DFT results

Task: estimate the DFT-r2SCAN result for spinel CdGa₂O₄ (Fd3̄m, #227).
Answer: m_e* 0.24 m₀

Task: estimate the DFT-r2SCAN result for CuAlTeS (Cc, #9).
Answer: m_e* 0.32 m₀

Q: What does r2SCAN+U give for Cs₄Ni₃O₆ (P1̄, #2)?
A: The m_e* is 23.00 m₀.

Task: estimate the r2SCAN+U result for RaMnO2 (P3121).
Answer: m_e* 0.52 m₀

Task: estimate the r2SCAN+rVV10 result for K₃Fe₂Se₄ (Pnma, #62).
Answer: m_e* 7.70 m₀

Q: What does DFT-r2SCAN give for LaTaO₄ (C2/c, #15)?
A: The m_e* is 1.60 m₀.

Task: estimate the r2SCAN+rVV10 result for Li₂SeBr₆ (P3̄1m, #162).
Answer: m_e* 1.00 m₀

Q: What does DFT-r2SCAN give for NaAlH3BP2O10 (C2/c)?
A: The m_e* is 0.51 m₀.